zirconium tritelluride (ZrTe<sub>3</sub>) (P4/nmm, no. 129) by DFT-PBEsol → formation energy per atom -0.42 eV atom⁻¹
Ga<sub>3</sub>AlBP<sub>5</sub> (R3m, no. 160) by r2SCAN+SOC → formation energy per atom -0.39 eV atom⁻¹
CoAg<sub>6</sub>Cu<sub>5</sub> (Immm, no. 71) by DFT-PBEsol → formation energy per atom 0.19 eV atom⁻¹
Au<sub>2</sub>CoSn (F-43m, no. 216) by DFT-PBEsol → formation energy per atom 0.17 eV atom⁻¹
zinc polonide (ZnPo) (P6<sub>3</sub>mc, no. 186) by GAM → formation energy per atom -0.15 eV atom⁻¹
Pb2Zn2SSe3 (P3m1) by DFT-HSE06 → formation energy per atom -0.58 eV atom⁻¹
Ag<sub>2</sub>AuGa<sub>4</sub> (C2/m, no. 12) by DFT-PBEsol → formation energy per atom -0.07 eV atom⁻¹
C<sub>14</sub>H<sub>18</sub>Ag<sub>2</sub>Cl<sub>4</sub>As<sub>2</sub> (C2/m, no. 12) by optB88-vdW (remark: doubtful: it includes the strain energy of another functional's geometry) → formation energy per atom -0.07 eV atom⁻¹
Ba<sub>2</sub>Ag<sub>2</sub>Te<sub>2</sub>Se (C2/m, no. 12) by DFT-r2SCAN → formation energy per atom -1.28 eV atom⁻¹
Rb2K2CdBi2 (R-3m) by DFT-r2SCAN → formation energy per atom -0.49 eV atom⁻¹
KIBr2 (R-3m) by DFT-PBEsol → formation energy per atom -1.09 eV atom⁻¹
Pb<sub>7</sub>Si<sub>2</sub>C<sub>3</sub> (P3m1, no. 156) by WC (remark: doubtful: it includes the strain energy of another functional's geometry) → formation energy per atom 0.77 eV atom⁻¹
SrFe<sub>2</sub>Ga<sub>5</sub> (Immm, no. 71) by DFT-r2SCAN (remark: doubtful) → formation energy per atom -0.16 eV atom⁻¹
V<sub>2</sub>CrIr<sub>9</sub> (P4/mmm, no. 123) by DFT-HSE06 → formation energy per atom -0.46 eV atom⁻¹
KScSSe (R3m, no. 160) by DFT-r2SCAN → formation energy per atom -1.96 eV atom⁻¹
LiIn<sub>2</sub>BiSe<sub>2</sub> (I-4m2, no. 119) by PET-MAD-S 1.6 (machine-learned potential) → formation energy per atom -0.66 eV atom⁻¹